| Formula | Symmetry | Case | Method | e²qQ/h for ¹⁷O [MHz] | Spin density integrated over the atom's Voronoi cell [electrons] |
|---|---|---|---|---|---|
| monoclinic HfO₂ | P2₁/c | native oxygen interstitial adjacent to a native oxygen interstitial (Oᵢ–Oᵢ), charge +1, spin 1/2, about C1 symmetry, nucleus: O with 1 O at 1.46 Å and 3 Hf at 2.17 to 2.29 Å, part of the defect, 4.71 Å from the atom with the most spin | r2SCAN on HSE06 geometries | -17.7 | 0.000 |